First-principles data

Calculations on alpha-Li3BO3 with DFT-r2SCAN yield a square root of the a-axis mean-square displacement of O at 298 K of 0.098 Å, an rms displacement u_rms of O along [010] at T = 298 K of 0.085 Å and an rms displacement of O along c at 298 K of 0.084 Å.